Simulation summary

compound; system; functional; remark; base-10 logarithm of the per-site net rate in s⁻¹ at 150 °C, assuming no competing reactions; base-10 logarithm of the per-site net rate in s⁻¹ at 250 °C, assuming no competing reactions; base-10 logarithm of the per-site net rate in s⁻¹ at 350 °C, assuming no competing reactions
TiN(100) (clean surface); "reaction Mo(CO)6 → Mo(CO)5* + CO* at a full inhibitor layer of butyltrihydroxysilane (bound by Si(nBu)(OH)3 → SiC4H11O3* + ½ H2; 5.6 per nm²), less one molecule per cell,, 1.78 nm² cell, gas at 10 Pa"; transition-state theory on rev-vdW-DF2//r²SCAN+rVV10; "not checked against measurements; a surface atom is drawn up, over an unknown barrier; from a constrained structure, not a true saddle; its electronic state is in doubt; the final products' energy is unknown; with estimated vibrations"; -74.9; -61.0; -51.5